Calculated properties

* polar orthorhombic Hf0.5Zr0.5O2 (space group 29) with a cation-site Ti fraction of 6.25%, (001) film at +2% biaxial strain, one quasi-random Hf15Zr15Ti2O64 cell, uniform polarization reversal with oxygen crossing the cation planes, through Pbcm: r2SCAN+rVV10 mean anion shift relative to the cation sublattice 0.765 Å, effective anion charge averaged over the switching path -2.08 e
* polar Pca2₁ ZrO2 with cation-site Al and anion-site F fractions of 3.12% and 1.56% respectively, stress-free, one quasi-random Zr31AlO63F cell, uniform polarization reversal through the tetragonal structure: r2SCAN+rVV10 mean anion shift relative to the cation sublattice 0.538 Å, effective anion charge averaged over the switching path -1.93 e
* polar orthorhombic (Pca21) Hf0.5Zr0.5O2 with Mg on 3.12% of the cation sites and compensating vacancies on 1.56% of the O sites, (111) film at -3% biaxial strain, one quasi-random Zr16Hf15MgO63 cell, uniform polarization reversal with oxygen crossing the cation planes, through Pbcm: r2SCAN+rVV10 mean anion shift relative to the cation sublattice 0.683 Å, effective anion charge averaged over the switching path -1.99 e
* polar orthorhombic (Pca21) ZrO2 with Be on 3.12% of the cation sites and compensating vacancies on 1.56% of the O sites, stress-free, one quasi-random Zr31BeO63 cell, uniform polarization reversal through the tetragonal structure: r2SCAN+rVV10 mean anion shift relative to the cation sublattice 0.537 Å, effective anion charge averaged over the switching path -1.98 e
* polar orthorhombic (Pca21) Hf0.5Zr0.5O2 with Al on 6.25% of the cation sites and compensating vacancies on 1.56% of the O sites, (001) film at -2% biaxial strain, one quasi-random Hf15Zr15Al2O63 cell, uniform polarization reversal with the polar and spacer layers swapping roles: r2SCAN+rVV10 mean anion shift relative to the cation sublattice 0.474 Å, effective anion charge averaged over the switching path -2.04 e
* polar orthorhombic (Pca21) Hf0.5Zr0.5O2 with Ca on 6.25% of the cation sites and W on 6.25% of the cation sites, stress-free, one quasi-random Hf14Zr14Ca2W2O64 cell, uniform polarization reversal with the polar and spacer layers swapping roles: r2SCAN+rVV10 mean anion shift relative to the cation sublattice 0.567 Å, effective anion charge averaged over the switching path -1.97 e
* polar Pca2₁ HfO2 with anion-site N at 3.12% and charge-compensating O vacancies at 1.56% of the O sites, stress-free, Hf32O61N2 cell, uniform polarization reversal through the tetragonal structure: r2SCAN+rVV10 mean anion shift relative to the cation sublattice 0.539 Å, effective anion charge averaged over the switching path -1.96 e
* wurtzite GaN co-doped with Zn (4.17% of cation sites) and Nb (2.08% of cation sites), stress-free, one quasi-random Ga45Zn2NbN48 cell, uniform polarization reversal through the layered hexagonal structure: r2SCAN+rVV10 mean anion shift relative to the cation sublattice 1.274 Å, effective anion charge averaged over the switching path -2.97 e
* wurtzite-type Al0.75Sc0.25N with lanthanum substituted on 8.33% of the cation sites, (0001) film at +3% biaxial strain, one quasi-random Al32Sc12La4N48 cell, uniform polarization reversal through the layered hexagonal structure: r2SCAN+rVV10 mean anion shift relative to the cation sublattice 0.921 Å, effective anion charge averaged over the switching path -3.08 e
* polar orthorhombic (Pca21) Hf0.5Zr0.5O2 with Cd on 3.12% of the cation sites and compensating vacancies on 1.56% of the O sites, stress-free, one quasi-random Zr16Hf15CdO63 cell, uniform polarization reversal with oxygen crossing the cation planes, through Pbcm: r2SCAN+rVV10 mean anion shift relative to the cation sublattice 0.693 Å, effective anion charge averaged over the switching path -2.02 e
* polar orthorhombic (Pca21) HfO2 with Sm on 6.25% of the cation sites and compensating vacancies on 1.56% of the O sites, stress-free, one quasi-random Hf30Sm2O63 cell, uniform polarization reversal with oxygen crossing the cation planes, through Pbcm: r2SCAN+rVV10 mean anion shift relative to the cation sublattice 0.698 Å, effective anion charge averaged over the switching path -2.04 e
* polar orthorhombic (Pca21) Hf0.5Zr0.5O2 with Y on 6.25% of the cation sites and compensating vacancies on 1.56% of the O sites, (001) film at -2% biaxial strain, one quasi-random Hf15Zr15Y2O63 cell, uniform polarization reversal with oxygen crossing the cation planes, through Pbcm: r2SCAN+rVV10 mean anion shift relative to the cation sublattice 0.700 Å, effective anion charge averaged over the switching path -1.97 e